## SiO2 on (1-100)-oriented SiC (4H polytype), Si atom (bonded to 3 C at 1.89 to 1.97 Å and 1 Si at 2.59 Å; 1.9 Å from the defect's centre; 1.9 Å into the 4H-SiC from the interface) at a C vacancy (charge -2; 3.7 Å into the 4H-SiC from the interface) in a stack
r2SCAN ΔSCF on HSE06 geometries results
remark: atoms' shifts narrowly missed their lab check; one small model of the interface; the frozen core made Si's shifts 12% too large in test molecules
EB(Si 2p, with defect) − EB(Si 2p, same atom without defect): -2.02 eV

## CaF2(111), ligand transfer F* + TiCl4 → Cl* + TiFCl3, which hands Cl to a top Ca atom (originally bonded to 7 F), 1.52 nm² cell
transition-state theory on HSE06-D3(BJ)//r2SCAN+rVV10 results
remark: r2SCAN+rVV10 missed its lab check on barriers; a higher saddle may lie on the way; the products lie above the transition state
log10 of the rate per empty site in s⁻¹ for gas-phase reactant at 1 Torr crossing the barrier at 350 °C: 4.4
log10 k (k in s⁻¹) at 150 °C, starting from the adsorbed state: 3.9
log10 k (k in s⁻¹) at 250 °C, starting from the adsorbed state: 5.4
log10 k (k in s⁻¹) at 350 °C, starting from the adsorbed state: 6.4

## I in place of one Si atom 0.5 Å below the Si/Ti-terminated C54-TiSi2(131) surface, axes a < b < c, I relaxes off the site
BEEF-vdW on rescaled rev-vdW-DF2 geometries results
remark: the same calculation in rev-vdW-DF2 missed its lab check on pure metals; metastable, as the impurity lies lower away from the site
incorporation energy of I in place of Si (I supplied by gaseous HI minus ½ H2, displaced atom going to crystalline Si): 0.03 eV
energy change on moving the impurity to this site from an equivalent site 4.6 Å below the surface: -2.51 eV

## monolayer of WS2, one impact of a neutral 25 eV Ar atom, incident along the normal, aimed at a point 0.1 Å from the middle of the widest gap between the top atoms, on a line that passes 1.73 Å from S at the top and 1.87 Å from S at the top, slab at 0 K, at the moment of the greatest force on the projectile
RPBE on r2SCAN geometries results
remark: not checked against measurements; one trajectory, not a mean
potential energy referenced to the undisturbed surface and a distant projectile: 11.69 eV

## gaseous W(CO)4(SMe2), name: tetracarbonyl(dimethyl sulfide)tungsten
binary-encounter-Bethe (BEB) theory on G0W0 levels//ωB97X-D3(BJ) results
remark: not checked against measurements
Maxwellian electron-impact ionization rate coefficient at Te = 2 eV: 1.8e-15 m³/s
Maxwellian electron-impact ionization rate coefficient at Te = 3 eV: 9.6e-15 m³/s
Maxwellian electron-impact ionization rate coefficient at Te = 5 eV: 4.7e-14 m³/s
Maxwellian electron-impact ionization rate coefficient at Te = 10 eV: 2.1e-13 m³/s

## AuAl2 (purple gold) (No. 225), Cr substitutional on Au, rich limits set by the pure elements or spontaneous vacancies, ignoring other compounds
r2SCAN meta-GGA results
remark: not checked against measurements
heat of solution of bulk chromium at the Au-rich limit: 2.83 eV
heat of solution of bulk chromium at the Al-rich limit: 1.37 eV

## rutile TiO2–ZrO2 with (101) superlattice ordering, 1 and 3 cation planes in turn, stress-free, space group Pc
r2SCAN+rVV10 results
remark: not checked against measurements
effective number of nearest neighbors around Zr: 6
largest zirconium shift from the ideal position: 0.10 Å
largest oxygen shift from the ideal position: 0.16 Å

## bare W(110) surface, Cl atom (bonded to 3 W of the surface; one of 2 alike) of reacted SOCl2 (split into S (on W), O (on W) and 2 × Cl (on W)), coverage 0.88 per nm²
r2SCAN on r2SCAN+rVV10 geometries results
remark: other products may be lower
net Bader charge of the chlorine atom in the ground state: -0.64 e
Bader charge on core-ionised Cl, counting the hole's positive charge: -0.13 e
Bader electron gain ΔN of the adsorbate in response to core ionization (overestimates the transferred charge): 0.51

## a-In-Ga-O (cation ratio In:Ga = 2:1), O atom (bonded to 2 In and 1 Ga at 1.78 to 2.14 Å), defect-free, quenched sample 8
LAK on r2SCAN geometries results
remark: such values missed their lab check; a learned potential made the glass
electric quadrupole coupling constant C_Q of the O-17 nucleus: 4.86 MHz

## zincite (zinc(II) oxide), defect pair of an Ag substitutional on Zn and an O vacancy defect, charge 0, spin 1/2, about Cs symmetry, nucleus: O with 4 Zn at 1.94 to 2.01 Å, 4.06 Å from the atom with the most spin, mean of 2 alike
HSE06 hybrid DFT results
remark: this charge is never the stable one
¹⁷O HFC principal value Aii (lowest in magnitude): -9.24 MHz
principal component of A(¹⁷O) with the second-largest magnitude: -9.27 MHz
largest-magnitude principal value of the ¹⁷O hyperfine tensor: -22.4 MHz
core-polarization contribution to the ¹⁷O isotropic hyperfine coupling constant: 3.44 MHz

## reaction Mo((CH3)3CN)2(N(CH3)2)2* + H* → Mo((CH3)3CN)2(N(CH3)2)* + HN(CH3)2* on Si-terminated tetragonal MoSi2(112) precovered with 4.8 H per nm², 1.65 nm² cell
r2SCAN+rVV10//rev-vdW-DF2 results
remark: the same calculation in rev-vdW-DF2 missed its lab check on clean surfaces' barriers; the surface itself rearranges; the clean surface's cell may differ in width
transition-state destabilisation relative to the clean surface, both energies referenced to the gas (positive = less stable): -0.04 eV

## hafnon (hafnium orthosilicate), W substitutional on Hf
HSE06 hybrid DFT results
remark: spin-orbit coupling matters here, and is left out; less sure for a partly filled d or f shell; the host's gap may be too narrow
(2+/+) double donor level above the valence band: 2.59 eV
(2+/+) double donor level below the conduction band: 4.65 eV
(+/0) donor level above the valence band: 4.03 eV
donor ionization energy (+/0): 3.22 eV
acceptor ionization energy (0/-): 5.42 eV
(0/-) acceptor level below the conduction band: 1.82 eV

## a-In-Ga-O (cation ratio In:Ga = 1:2), In atom (bonded to 5 O at 2.12 to 2.21 Å), defect-free, quenched sample 8
LAK on r2SCAN geometries results
remark: such values missed their lab check, which had only other elements; a learned potential made the glass
¹¹⁵In C_Q: -170 MHz

## InF3(01-12), ligand transfer F* + AlCl(CH3)2 → Cl* + AlF(CH3)2, which hands Cl to a top In atom (originally bonded to 6 F; already with 2 Cl in place of as many F), 1.17 nm² cell
RPBE//r2SCAN+rVV10 results
remark: r2SCAN+rVV10 missed its lab check on barriers; no saddle was found; the ligand ends on another atom
energy barrier from the adsorbed state: 0.59 eV

## tetragonal (P42/nmc) Hf0.5Zr0.5O2 with Y on 9.38% of the cation sites and V on 9.38% of the cation sites, stress-free, one quasi-random Hf13Zr13Y3V3O64 cell
DFT-LDA results
remark: not checked against measurements
one third of the trace of the optical dielectric tensor: 5.54

## amorphous Ga-Zn oxide (Ga:Zn = 1:5), O atom (bonded to 4 Zn; 3.04 Å from the defect) at an O vacancy holding two H (charge 0; as two H on metals; the missing O was bonded to 2 Ga and 1 Zn; nearest metals Ga at 1.8 Å, Zn at 2.0 Å, Ga at 2.8 Å, Zn at 3.2 Å and Zn at 3.3 Å)
LAK on r2SCAN geometries results
remark: such values missed their lab check; a learned potential made the glass; includes a lasting rearrangement of the glass
electric quadrupole coupling constant C_Q of the O-17 nucleus: 1.55 MHz